Simulation summary

| crystal | system | theory | remark | +1/-1 CTL with respect to the VBM of Ge [eV] |
|---|---|---|---|---|
| H interstitial near the Ge(001) interface with GeO₂ | interface 2, 2.5 Å deep in Ge, 1 bonded O neighbours when charged +1, 1 bonded Ge when charged -1 | HISS | one site in one model; includes a wider rearrangement of the stack; not converged with the cell's size; its depth differs with its charge; the same calculation in HSE06 missed its lab check | 0.53 |
| interstitial H near the interface of pseudomorphic Ge on Si(001) | 6.8 Å into the Si from interface 1, bonded to 2 Si at charge +1, bonded to 1 Si at charge -1 | HISS | one site in one model; the same calculation in HSE06 missed its lab check | 0.03 |